Computed values

We ran binary-encounter-Bethe (BEB) theory on Hartree-Fock orbitals with an ωB97M-V threshold on gaseous MoO(OH)2 (name: dihydroxooxomolybdenum) (remark: not checked against measurements; Hartree-Fock's electronic state may differ from DFT's; a ground state's spin is unsure) and found that its electron-impact total ionization cross section (TICS) at 10 eV is 0.0913 Å², its electron-impact total ionization cross section (TICS) at 12 eV is 0.265 Å², its electron-impact total ionization cross section (TICS) at 15 eV is 0.778 Å², its electron-impact total ionization cross section (TICS) at 20 eV is 2.48 Å², its electron-impact total ionization cross section (TICS) at 30 eV is 5.24 Å² and its electron-impact total ionization cross section (TICS) at 50 eV is 7.80 Å². When gaseous MoMeF2 (name: difluoro(methyl)molybdenum) is calculated with binary-encounter-Bethe (BEB) theory on Hartree-Fock orbitals with an ωB97M-V threshold (remark: not checked against measurements; Hartree-Fock's electronic state may differ from DFT's), the electron-impact total ionization cross section (TICS) at 10 eV is 0.0914 Å², the electron-impact total ionization cross section (TICS) at 12 eV is 0.274 Å², the electron-impact total ionization cross section (TICS) at 15 eV is 0.859 Å², the electron-impact total ionization cross section (TICS) at 20 eV is 2.46 Å², the electron-impact total ionization cross section (TICS) at 30 eV is 5.31 Å² and the electron-impact total ionization cross section (TICS) at 50 eV is 7.90 Å². When gaseous AlH2(nBu) (name: butyldihydridoaluminium) is calculated with binary-encounter-Bethe (BEB) theory on Hartree-Fock orbitals with an ωB97M-V threshold (remark: not checked against measurements), the electron-impact total ionization cross section (TICS) at 10 eV is 0.0723 Å², the electron-impact total ionization cross section (TICS) at 12 eV is 0.541 Å², the electron-impact total ionization cross section (TICS) at 15 eV is 2.01 Å², the electron-impact total ionization cross section (TICS) at 20 eV is 5.41 Å², the electron-impact total ionization cross section (TICS) at 30 eV is 10.2 Å² and the electron-impact total ionization cross section (TICS) at 50 eV is 13.9 Å². When gaseous WO2(NH2) (name: amidodioxotungsten) is calculated with binary-encounter-Bethe (BEB) theory on Hartree-Fock orbitals with an ωB97M-V threshold (remark: not checked against measurements; Hartree-Fock's electronic state may differ from DFT's), the electron-impact total ionization cross section (TICS) at 10 eV is 0.0473 Å², the electron-impact total ionization cross section (TICS) at 12 eV is 0.192 Å², the electron-impact total ionization cross section (TICS) at 15 eV is 0.801 Å², the electron-impact total ionization cross section (TICS) at 20 eV is 2.57 Å², the electron-impact total ionization cross section (TICS) at 30 eV is 5.38 Å² and the electron-impact total ionization cross section (TICS) at 50 eV is 7.95 Å².